Bi-I | DFT-PBEsol (remark: doubtful) | mean density of states in a window of roughly ±0.2 eV centred on E_F: 0.050 states/eV per atom
NaBi intermetallic, (110) film, parent-cubic {100} orientation, with a thickness of about 12 Å | DFT-r2SCAN (remark: doubtful) | mean density of states in a window of roughly ±0.2 eV centred on E_F: 0.598 states/eV per atom
Heusler TiCo2Sn in Fm-3m | DFT (LDA) (remark: doubtful) | mean density of states in a window of roughly ±0.2 eV centred on E_F: 0.341 states/eV per atom
cubic Te in No. 221, (001) face, 19.2 Å thick film | DFT (LDA) | mean density of states in a window of roughly ±0.2 eV centred on E_F: 0.623 states/eV per atom
orthorhombic NbW intermetallic in No. 65 | DFT-r2SCAN | mean density of states in a window of roughly ±0.2 eV centred on E_F: 0.571 states/eV per atom | average electron speed at the Fermi level: 8.076 10⁵ m/s
tetragonal lutetium barium copper oxide LuBa2Cu3O6 in No. 123, (101) face, 3.6 Å thick film | r2SCAN+D4 | mean density of states in a window of roughly ±0.2 eV centred on E_F: 1.067 states/eV per atom
Au3Cu, (111) film, about 9 Å thick, with Hg for the outermost Au | DFT-PBE (remark: doubtful) | mean density of states in a window of roughly ±0.2 eV centred on E_F: 0.256 states/eV per atom
tetragonal lithium aluminum silicide LiAlSi in No. 129 | r2SCAN+D3(BJ) | mean density of states in a window of roughly ±0.2 eV centred on E_F: 0.091 states/eV per atom
orthorhombic scandium cobalt carbide Sc3CoC4 in No. 71 | DFT (LDA) | mean density of states in a window of roughly ±0.2 eV centred on E_F: 0.398 states/eV per atom
HfTiN in Cmmm, (010) surface, 3.8 Å film | DFT-PBE | mean density of states in a window of roughly ±0.2 eV centred on E_F: 1.027 states/eV per atom
CoNiGeSi in P21/m | DFT (LDA) | mean density of states in a window of roughly ±0.2 eV centred on E_F: 0.402 states/eV per atom
Li5Mg in P-62m, (10-10) surface, 4.6 Å film | RPBE | mean density of states in a window of roughly ±0.2 eV centred on E_F: 0.518 states/eV per atom